First-principles data

Formula  Space group  Functional  Computed band gap [eV]
Ti₃TaCo₄  P4/mmm, tetragonal  optPBE-vdW  0.0